Calculated properties

formula & space group & method & remark & ΔHf [eV atom⁻¹] \\
\hline
CdMg4O5 & Immm, #71 & SevenNet-l3i5+D3(BJ) (machine-learned potential) & - & -2.43 \\
LaGdO3 & P3m1 & r2SCAN & doubtful: it includes the strain energy of another functional's geometry & -3.73 \\
Co2AuCu3Sn6 & P312 & LAK & doubtful: it includes the strain energy of another functional's geometry & 0.24 \\
In3GaAs4 & R3m & PET-OMAD-S (machine-learned potential) & - & -0.21 \\
MgHg2PAs & P3m1 & TPSS & - & -0.01 \\
AuYRb2Cl6 & Fm-3m, #225 & PET-MAD-S 1.6 (machine-learned potential) & - & -1.97 \\
1T-HfSe2 & - & PBE+D3(BJ) & - & -1.34 \\
HgCdSeTe & Amm2 & SevenNet-l3i5 (machine-learned potential) & doubtful: it relaxed to a cell whose proportions differ from the given one's by over 8% & -0.23 \\